{"formula": "La2CuO4", "sg": "Cmce", "case": "(010) surface, ending in O over La", "xc": "DFT (r2SCAN)", "surface energy per unit area [J/m2]": 1.16}
{"formula": "LaCuTeS", "sg": "P21/c", "case": "(010) surface, terminated by La over Te", "xc": "DFT (r2SCAN)", "surface energy per unit area [J/m2]": 0.83}